First-principles data

Formula & Symmetry & System & Theory & Density of states within about 0.4 eV of the Fermi level [states/eV per atom] \\
\hline
Si$_{6}$C$_{5}$Ge & Pm, monoclinic & - & LDA & 0.086 \\
Nb3Ir & Pm-3n & - & optB88-vdW & 0.821 \\
V$_{2}$S & P4/nmm, tetragonal & neutral S$_{\mathrm{V}}$ (14-fold site), 24-atom cell & rVV10 & 0.820 \\
Hf2TaS5Te & P3m1 & Nb substituting for Hf (6-fold site), 1 in 8 & r²SCAN & 0.396 \\